band alignment (HSE06, as a correction to r²SCAN) gives ilmenite-type NaBiO3(0001) surface (against: water) a CBM energy above the H⁺/H₂ level at pH 7 (HSE06) of -0.22 eV, a HSE06 driving force for water oxidation at pH 7 of 1.64 eV and a limiting driving force for water splitting at pH 7 (HSE06) of -0.22 eV.